With r2SCAN + SOC, we obtain for TaSiAs [P4/nmm] (r2SCAN structure) a ⟨vF⟩ of 3.99 ×10⁵ m/s.

With scalar-relativistic ωB97M-V, we obtain for an isolated pair of neutral Li and Sc atoms (lowest electronic state found, relative to the separate atoms) (remark: not checked against measurements) a potential energy of interaction with the atoms 2.2 Å apart of 0.217 eV and a potential energy of interaction with the atoms 2.4 Å apart of 0.016 eV.

With scalar-relativistic CCSD(T), we obtain for the Si + Cr system (two neutral atoms in free space) (lowest state identified, atoms colliding head-on, vs. initial relative kinetic energy) (remark: not checked against measurements) a minimum approach distance at an energy of 1 eV of 1.743 angstrom, a minimum approach distance at an energy of 3 eV of 1.616 angstrom, a minimum approach distance at an energy of 10 eV of 1.397 angstrom, a minimum approach distance at an energy of 30 eV of 1.161 angstrom, a minimum approach distance at an energy of 100 eV of 0.908 angstrom and a minimum approach distance at an energy of 1000 eV of 0.443 angstrom.

With r2SCAN on r2SCAN+rVV10 geometries, we obtain for a surface Ni atom (bonded to 6 Al and 4 Ni, and to Si of the adsorbate; 0.1 Å below the adsorbate-free surface's top heavy atom) beside reacted SiMeCl3 (split into CH3Cl2Si (on Ni) and Cl (on Al and Ni)) on pristine NiAl(110) (surface coverage 1.08 nm⁻²) (remark: other products may be lower) an initial-state Bader charge of Ni (no core hole) of -1.95 e and a Bader charge on Ni in the core-hole state, including the charge of the hole of -1.14 e.